First-principles data

1. AlIn3Bi4 in P-43m: GGA-PBEsol B0 36 GPa